Computed values

Compound; System; Method; Remark; Reaction energy of the ligand uptake step [eV]
five-coordinate site of α-AlF3(01-12); reaction Al* + F* + HBr(g) → AlBr* + HF(g) at a top Al atom (originally bonded to 5 F), 1.92 nm² supercell; ωB97M-V//r²SCAN+rVV10; "not checked against measurements; a state may be metastable"; 0.99